Task: estimate the DFT-HSE06 result for GaN [P42/mnm].
Answer: calculated Eg (direct) 3.19 eV
In the lab, GaN (P63mc) shows a band gap of 3.4 eV (bulk).

Q: What does DFT-r2SCAN give for B20 CoGe [P213]?
A: The maximum local magnetic moment is 0.49 μ_B, the spontaneous magnetization is 0.00 T, the absolute DOS spin polarization at EF is 0.00 % and the E(lowest non-FM order) − E(FM) is -35.2 meV per magnetic atom.